DFT results

Formula; Space group; Functional; Bulk modulus K [GPa]
InGaSeS; R3m; r2SCAN+rVV10; 32